DFT results

a (100)-oriented GaAgRbF6 surface (#5) (d_slab = 5.7 Å) was studied in SevenNet-0 (machine-learned potential) (remark: doubtful), where its surface energy equals 0.22 J/m2.